DFT results

According to r2SCAN+rVV10 on rescaled r2SCAN geometries, B trapped at a vacancy of Ni in Ni3Si (Pm-3m) (B next to 8 Ni and 4 Si, including the vacancy's formation, B taken from α-rhombohedral B, removed Ni referred to the pure element) (remark: not checked against measurements) has a solution energy without ZPE correction of 1.03 eV. At the DD-RSH-CAM level, Ag substituting for Al in corundum (Al2O3) shows a 0–0 transition energy for electron capture starting from charge state -1 of 5.17 eV, a lattice reorganization energy λ (e⁻ capture, initial q = -1) of 1.54 eV, an average phonon energy for electron capture in charge state -1 of 79 meV, a lower-bound Huang-Rhys factor for capture of an electron by the defect with charge -1 of 19.6, a classical electron capture barrier for charge state -1 of 2.13 eV and an Eem (radiative e⁻ capture, initial charge -1) of 3.63 eV. At the RPBE on rescaled r2SCAN geometries level, NbAs (No. 109) (remark: not checked against measurements) shows a bulk ballistic conductance per unit area along [001] at 300 K of 0.0221 ×10¹⁵ S/m². According to PBEsol ΔSCF on r2SCAN+rVV10 geometries, a surface Ir atom (bonded to 9 Ir, and to Zr of the adsorbate; 0.1 Å above the adsorbate-free surface's top heavy atom) beside reacted ZrCp(NMe2)3 (split into C9H17N2Zr (on Ir) and C2H6N (on Ir)) on adsorbate-free Ir(111) (adsorption density 0.98 nm⁻²) (remark: its lab check passed, but had no case like this; other products may be lower) has an Ir 4f7/2 binding energy (referenced to the Fermi level, calibrated to one measured line) of 60.37 eV and a binding energy offset of the iridium 4f7/2 photoemission peak from the substrate's own peak of -0.44 eV. At the HSE06 at r2SCAN's lattice level, Si substituting for Hf complexed with Al substituting for Hf in monoclinic HfO2 (charge -1, C1 symmetry, local vibrational mode: the 2nd highest of 3) (remark: its lab check passed, but had no case like this) shows a harmonic frequency ω of 890 1/cm. According to PBEsol on r2SCAN+rVV10 geometries, a free-standing rock-salt (Fm-3m) AlN(110) slab with 7 cation layers (no adsorbates) (remark: not checked against measurements) has a surface formation energy (mean of both faces) of 3.44 J m⁻², an E_rel (ref. bulk WZ, P63mc) of 911.8 meV per cation, an energy of the crystal that it was cut from relative to the bulk wurtzite (P63mc) phase of 207.2 meV per cation and a vacuum-level difference ΔE_vac between the two sides (absolute value) of 0.02 eV. According to scalar-relativistic r2SCAN, an isolated pair of neutral Zr and Sn atoms (lowest electronic state found, spin-unrestricted) has a Nα − Nβ at R = 0.3 Å of 4, a Nα − Nβ at R = 0.35 Å of 4, a Nα − Nβ at R = 0.4 Å of 2, a Nα − Nβ at R = 0.5 Å of 6, a Nα − Nβ at R = 0.6 Å of 2 and a Nα − Nβ at R = 0.7 Å of 2. According to HSE06 on r2SCAN+rVV10 geometries, layered hexagonal Al0.67Sc0.33N alloyed with Lu (2.08% of the cation sublattice), flat layers imposed (fully relaxed, single Al31Sc16LuN48 SQS) (remark: not checked against measurements) has a VBM position with the wurtzite VBM as zero, anion-aligned of 1.30 eV and a lowest unoccupied level relative to that of the wurtzite phase, aligned at the anions of -0.69 eV. At the RPBE//rev-vdW-DF2 level, SiH3SiH2SiH2_ads → SiH3SiH2_ads + SiH2_ads on ScSi(010) (Sc/Si-term., c < a < b) (remark: the program warned about an electronic state) shows a transition-state energy relative to the adsorbed reactant of 0.85 eV. According to PBEsol, Cl substituting for Si at the metastable form of the coincidence interface of C54 TiSi2(001) with N-terminated wurtzite AlN(000-1) (one solute atom per 0.79 nm², matched at 4:9 surface cells, rotated by 0.1°, AlN strained by 2.5% and 1.9%, with a the shortest axis and c the longest) (remark: the same calculation in r2SCAN missed its lab check; an idealized interface, with no sites tried inside the AlN; the clean interface may be only metastable; the conductor would break within itself first) has a ΔW_sep per solute atom (Rice-Wang), solute on the TiSi2 fracture surface, negative for embrittlement of -1.79 eV. According to r2SCAN+rVV10, the ligand transfer O* + NbF5 → O-NbF4* + F*, which hands F to a top Zn atom (originally bonded to 3 O) on bare wurtzite ZnO(10-10) (1.34 nm² cell) has a ZPE correction to the activation energy from the adsorbed state of -0.02 eV, a ZPE correction to the transition-state energy (vs. separated reactants) of 0.02 eV, a ZPE correction to E_ads before reaction of 0.04 eV and a difference in zero-point vibrational energy between the product and the separated reactants of 0.02 eV. According to r2SCAN+rVV10, SiMe3(OEt) adsorbed on Si(100)-(2×1), with one Cl on each dimer atom (associative (non-dissociative) adsorption at 0.85 nm⁻²) has a shortest nonbonded O···Cl distance between adsorbate O and surface Cl of 3.18 angstrom.